DFT (r2SCAN) predicts that an O atom (bonded to 2 In and 1 Ga at 1.80 to 2.20 Å) in a-InGaZnO$_{4}$ (low density, 5.24 g/cc) (quenched, defect-free, sample ID 3) (remark: such values missed their lab check; a learned potential made the glass) has a ¹⁷O quadrupolar coupling constant C_Q of 4.33 MHz and a η (EFG) of 0.65.
DFT (r2SCAN) predicts that an O atom (bonded to 2 In and 1 Zn at 2.06 to 2.18 Å) in amorphous InGaZnO_x (In/Ga/Zn molar ratio 2/1/1) (quenched, defect-free, sample ID 2) (remark: such values missed their lab check; a learned potential made the glass) has a ¹⁷O quadrupolar coupling constant C_Q of 2.10 MHz and a η (EFG) of 0.29.
DFT (r2SCAN) predicts that an O atom (bonded to 4 Zn; 3.64 Å from the defect) at an O vacancy holding one H (charge -1; as H on metal; the missing O was bonded to 1 Ga and 2 Zn; nearest metals Ga at 1.9 Å, Zn at 2.0 Å, Zn at 2.5 Å, Zn at 3.5 Å and Zn at 3.6 Å) in amorphous InGaZnO_x (In/Ga/Zn molar ratio 1/1/4) (remark: such values missed their lab check; a learned potential made the glass; metals trap two of the electrons, and in HSE06 such forms are almost never as stable as charge +1; includes a lasting rearrangement of the glass) has a ¹⁷O quadrupolar coupling constant C_Q of 2.81 MHz and a η (EFG) of 0.79.
HSE06 on r2SCAN geometries gives an O atom (bonded to 2 In and 1 Zn at 1.89 to 2.11 Å) in amorphous InGaZnO_x (In/Ga/Zn molar ratio 3/2/1) (quenched, defect-free, sample ID 2) (remark: such values missed their lab check; a learned potential made the glass) a ¹⁷O quadrupolar coupling constant C_Q of 6.55 MHz.
HSE06 on r2SCAN geometries gives an O atom (bonded to 2 In, 1 Ga and 1 Zn; 3.63 Å from the defect) at interstitial H (charge +1; as a hydroxyl; nearest metals Ga at 2.4 Å, In at 2.7 Å, Ga at 2.8 Å, In at 2.8 Å and In at 2.8 Å) in amorphous InGaZnO_x (In/Ga/Zn molar ratio 4/2/3) (remark: such values missed their lab check; a learned potential made the glass) a ¹⁷O quadrupolar coupling constant C_Q of 3.82 MHz.
DFT (r2SCAN) predicts that an O atom (bonded to 4 In; 1.71 Å from the defect) at an O vacancy holding one H (charge -1; as H on metal; the missing O was bonded to 4 In; nearest metals In at 1.7 Å, In at 2.2 Å, In at 2.3 Å, In at 2.6 Å and In at 3.7 Å) in amorphous In-Ga-Zn oxide (In:Ga:Zn = 5:1:6) (remark: such values missed their lab check; a learned potential made the glass; it may ionize in a larger cell; metals trap two of the electrons, and in HSE06 such forms are almost never as stable as charge +1; the sign means little, as η is near 1) has a ¹⁷O quadrupolar coupling constant C_Q of -2.06 MHz and a η (EFG) of 0.93.
HSE06 on r2SCAN geometries predicts that an O atom (of a hydroxyl; neighbours Zn at 1.99 Å (which has 4 O), Zn at 2.04 Å (4 O), Zn at 2.06 Å (4 O); H at 0.969 Å; 0.97 Å from the defect) at interstitial H (charge -1; as a hydroxyl; nearest metals Zn at 2.5 Å, Zn at 2.5 Å, In at 2.5 Å, Zn at 2.6 Å and Zn at 2.8 Å) in amorphous indium zinc oxide with an atomic In:Zn ratio of 1:2 (remark: such values missed their lab check; a learned potential made the glass; metals trap two of the electrons, and in HSE06 such forms are almost never as stable as charge +1) has a ¹⁷O quadrupolar coupling constant C_Q of -6.61 MHz and a η (EFG) of 0.61.
DFT (r2SCAN) predicts that an O atom (bonded to 2 In and 2 Ga; to 2 In and 1 Ga without the defect; 2.31 Å from the defect) at an O vacancy (charge +2; the missing O was bonded to 1 In, 2 Ga and 1 Zn; nearest metals Zn at 2.0 Å, In at 2.1 Å, Ga at 2.2 Å, Ga at 2.3 Å and In at 3.7 Å) in amorphous InGaZnO_x (In/Ga/Zn molar ratio 3/1/2) (remark: such values missed their lab check; a learned potential made the glass; includes a lasting rearrangement of the glass) has a ¹⁷O quadrupolar coupling constant C_Q of 4.91 MHz and a η (EFG) of 0.16.
LAK on r2SCAN geometries predicts that an O atom (bonded to 4 In; 2.61 Å from the defect) at interstitial H (charge -1; as H on metal; nearest metals In at 1.8 Å, In at 2.0 Å, In at 2.2 Å, In at 3.0 Å and In at 3.4 Å) in a-In$_{2}$O$_{3}$ (remark: such values missed their lab check; a learned potential made the glass; usually not the lowest form at this charge; includes a lasting rearrangement of the glass) has a ¹⁷O quadrupolar coupling constant C_Q of 2.77 MHz.
r2SCAN with semicore states predicts that an O atom (bonded to 3 Ga at 1.82 to 1.87 Å) in a-Ga$_{2}$O$_{3}$ (quenched, defect-free, sample ID 2) (remark: such values missed their lab check; a learned potential made the glass) has a ¹⁷O quadrupolar coupling constant C_Q of 5.23 MHz.
r2SCAN with semicore states predicts that an O atom (bonded to 2 In and 1 Ga at 1.84 to 2.16 Å) in amorphous InGaZnO_x (In/Ga/Zn molar ratio 2/2/1) (quenched, defect-free, sample ID 4) (remark: such values missed their lab check; a learned potential made the glass) has a ¹⁷O quadrupolar coupling constant C_Q of 4.64 MHz.
HSE06 on r2SCAN geometries predicts that an O atom (bonded to 1 In and 2 Ga; to 1 In, 2 Ga and 1 Zn without the defect; 2.12 Å from the defect) at an O vacancy (charge +2; the missing O was bonded to 1 In and 2 Ga; nearest metals In at 2.1 Å, Ga at 2.3 Å, Ga at 2.5 Å, Ga at 2.6 Å and Ga at 3.5 Å) in amorphous InGaZnO_x (In/Ga/Zn molar ratio 2/3/1) (remark: such values missed their lab check; a learned potential made the glass) has a ¹⁷O quadrupolar coupling constant C_Q of 3.98 MHz.
DFT (r2SCAN) predicts that an O atom (bonded to 2 In and 2 Zn; 3.80 Å from the defect) at an O vacancy holding two H (charge +2; as one H on metal and a hydroxyl; the missing O was bonded to 1 In and 3 Zn; nearest metals Zn at 2.0 Å, Zn at 2.3 Å, Zn at 2.4 Å, In at 2.4 Å and Zn at 3.2 Å) in amorphous indium zinc oxide with an atomic In:Zn ratio of 1:3 (remark: such values missed their lab check; a learned potential made the glass) has a ¹⁷O quadrupolar coupling constant C_Q of -2.11 MHz and a η (EFG) of 0.35.
HSE06 on r2SCAN geometries predicts that an O atom (bonded to 2 In, 1 Ga and 1 Zn; 3.09 Å from the defect) at an O vacancy holding two H (charge 0; as two H on metals; the missing O was bonded to 2 In and 2 Zn; nearest metals Zn at 2.1 Å, Zn at 2.2 Å, In at 2.2 Å, In at 2.5 Å and Zn at 3.5 Å) in amorphous InGaZnO_x (In/Ga/Zn molar ratio 1/1/2) (remark: such values missed their lab check; a learned potential made the glass) has a ¹⁷O quadrupolar coupling constant C_Q of 3.70 MHz.
DFT (r2SCAN) gives an O atom (bonded to 1 Ga and 3 Zn at 1.91 to 2.05 Å) in amorphous InGaZnO_x (In/Ga/Zn molar ratio 2/1/2) (quenched, defect-free, sample ID 2) (remark: such values missed their lab check; a learned potential made the glass) a ¹⁷O quadrupolar coupling constant C_Q of -1.33 MHz and a η (EFG) of 0.24.
HSE06 on r2SCAN geometries predicts that an O atom (bonded to 1 Ga and 2 Zn at 1.83 to 1.92 Å) in amorphous InGaZnO_x (In/Ga/Zn molar ratio 1/3/6) (quenched, defect-free, sample ID 4) (remark: such values missed their lab check; a learned potential made the glass) has a ¹⁷O quadrupolar coupling constant C_Q of -4.65 MHz.
DFT (r2SCAN) predicts that an O atom (bonded to 3 In and 1 Ga; 2.98 Å from the defect) at an O vacancy holding one H (charge +1; as H on metal; the missing O was bonded to 1 In and 2 Ga; nearest metals Ga at 1.8 Å, In at 2.3 Å, Ga at 2.7 Å, In at 3.6 Å and In at 3.6 Å) in amorphous InGaZnO_x (In/Ga/Zn molar ratio 4/1/1) (remark: such values missed their lab check; a learned potential made the glass) has a ¹⁷O quadrupolar coupling constant C_Q of -1.36 MHz and a η (EFG) of 0.87.
HSE06 on r2SCAN geometries gives an O atom (bonded to 2 In and 1 Zn; 3.22 Å from the defect) at an O vacancy holding one H (charge -1; as H on metal; the missing O was bonded to 3 In and 1 Zn; nearest metals In at 1.8 Å, In at 2.0 Å, Zn at 2.1 Å, In at 3.2 Å and In at 3.4 Å) in amorphous In-Zn oxide (In:Zn = 2:1) (remark: such values missed their lab check; a learned potential made the glass; it may ionize in a larger cell; metals trap two of the electrons, and in HSE06 such forms are almost never as stable as charge +1; includes a lasting rearrangement of the glass) a ¹⁷O quadrupolar coupling constant C_Q of 4.94 MHz.
HSE06 on r2SCAN geometries gives an O atom (bonded to 3 In and 1 Ga; 2.59 Å from the defect) at an O vacancy holding one H (charge -1; as H on metal; the missing O was bonded to 3 In and 1 Ga; nearest metals Ga at 1.4 Å, In at 2.0 Å, In at 2.5 Å, In at 3.6 Å and Ga at 3.9 Å) in amorphous InGaZnO_x (In/Ga/Zn molar ratio 3/1/1) (remark: such values missed their lab check; a learned potential made the glass; metals trap two of the electrons, and in HSE06 such forms are almost never as stable as charge +1) a ¹⁷O quadrupolar coupling constant C_Q of 2.93 MHz.
DFT (r2SCAN) gives an O atom (bonded to 2 Ga and 1 Zn; 3.51 Å from the defect) at interstitial H (charge -1; as a hydroxyl; nearest metals Ga at 2.4 Å, Zn at 2.6 Å, In at 2.8 Å, In at 2.9 Å and Ga at 3.2 Å) in amorphous InGaZnO_x (In/Ga/Zn molar ratio 1/4/1) (remark: such values missed their lab check; a learned potential made the glass; metals trap two of the electrons, and in HSE06 such forms are almost never as stable as charge +1) a ¹⁷O quadrupolar coupling constant C_Q of 5.96 MHz and a η (EFG) of 0.22.
LAK on r2SCAN geometries gives an O atom (neighbours Ga at 1.86 Å (which has 4 O), In at 2.04 Å (5 O), In at 2.13 Å (6 O); 3.12 Å from the defect) at an O vacancy holding one H (charge -1; as H on metal; the missing O was bonded to 2 In and 1 Ga; nearest metals In at 1.8 Å, In at 2.2 Å, Ga at 2.9 Å, Ga at 3.2 Å and Ga at 3.2 Å) in amorphous indium gallium oxide with an atomic In:Ga ratio of 2:1 (remark: such values missed their lab check; a learned potential made the glass; it may ionize in a larger cell; metals trap two of the electrons, and in HSE06 such forms are almost never as stable as charge +1) a ¹⁷O quadrupolar coupling constant C_Q of 4.96 MHz and a η (EFG) of 0.81.
HSE06 on r2SCAN geometries predicts that an O atom (bonded to 3 Ga; to 3 Ga and 1 Zn without the defect; 3.94 Å from the defect) at interstitial H (charge -1; as H on metal; nearest metals Zn at 1.9 Å, In at 1.9 Å, Ga at 2.6 Å, In at 2.8 Å and Zn at 2.8 Å) in amorphous In-Ga-Zn oxide (In:Ga:Zn = 1:3:2) (remark: such values missed their lab check; a learned potential made the glass; usually not the lowest form at this charge; includes a lasting rearrangement of the glass) has a ¹⁷O quadrupolar coupling constant C_Q of 5.09 MHz.